| compound | symmetry | system | method | cleavage energy [meV Å⁻²] | scalar surface stress ½ Tr f (positive if tensile) [N/m] |
|---|---|---|---|---|---|
| (0001) PdPt3Se8 surface | R-3m | outermost layer 4 Se, subsurface PdPt3 | r2SCAN+rVV10 | 21.7 | 0.1 |
| 1T-HfS2 | P-3m1 | (0001) surface, ending in S over Hf | r2SCAN+rVV10 | 19.5 | -0.1 |